Relaxed structures from a DFT study of the gas-phase protolysis Hf(N(CH3)2)3Cp + HI → Hf(N(CH3)2)2CpI + HN(CH3)2

They can include metastable forms and fragments. Learned potentials proposed many of the starting structures.

A free molecule (9 C, 17 H, 1 Hf, 1 I and 2 N atoms, singlet), relaxed in ωB97X-D3(BJ):
30
pbc="F F F"
Hf 0.477 -0.321 0.393
C -2.335 -1.803 -0.372
H -2.799 -1.301 0.487
H -2.925 -1.544 -1.273
H -2.433 -2.896 -0.221
N -0.954 -1.41 -0.52
C -0.329 -2.041 -1.678
H -0.849 -1.773 -2.618
H -0.313 -3.143 -1.586
H 0.723 -1.718 -1.788
C 0.437 1.327 -2.31
H -0.441 0.691 -2.495
H 1.13 1.213 -3.167
H 0.093 2.381 -2.306
N 1.07 0.966 -1.062
C 2.216 1.799 -0.75
H 1.944 2.871 -0.665
H 2.677 1.491 0.205
H 3.006 1.708 -1.52
C -1.037 -0.397 2.431
H -1.685 -1.261 2.573
C 0.28 -0.266 2.92
H 0.828 -1.006 3.502
C 0.787 0.99 2.487
H 1.784 1.38 2.697
C -0.227 1.641 1.741
H -0.149 2.618 1.265
C -1.349 0.774 1.686
H -2.287 0.979 1.17
I 2.66 -1.953 0.775

The products' complex (11 C, 24 H, 1 Hf, 1 I and 3 N atoms, singlet), relaxed in ωB97X-D3(BJ):
40
pbc="F F F"
Hf 0.268 0.481 0.288
C 3.039 0.144 1.87
H 3.937 -0.497 1.765
H 3.285 1.134 1.47
H 2.853 0.254 2.961
N 1.902 -0.443 1.185
C 1.697 -1.783 1.712
H 0.836 -2.275 1.239
H 1.512 -1.771 2.808
H 2.587 -2.422 1.549
C 0.139 1.067 -3.014
H 1.208 1.217 -2.815
H -0.05 0.006 -3.219
H -0.142 1.653 -3.906
N -0.651 1.469 -1.837
C -2.078 1.236 -2.1
H -2.272 0.154 -2.068
H -2.693 1.728 -1.337
H -2.375 1.622 -3.09
C -1.368 -2.2 -0.625
H -1.062 -3.157 -0.153
H -1.741 -2.454 -1.639
H -2.218 -1.805 -0.052
N -0.281 -1.253 -0.675
C 0.823 -1.769 -1.469
H 0.513 -2.014 -2.504
H 1.257 -2.686 -1.025
H 1.646 -1.036 -1.534
C -2.11 0.643 1.126
H -2.923 0.292 0.494
C -1.595 1.96 1.177
H -1.931 2.815 0.591
C -0.544 1.983 2.131
H 0.072 2.845 2.38
C -0.416 0.682 2.673
H 0.317 0.369 3.415
C -1.373 -0.151 2.044
H -1.513 -1.215 2.23
I 1.936 2.717 -0.353
H -0.491 2.463 -1.693
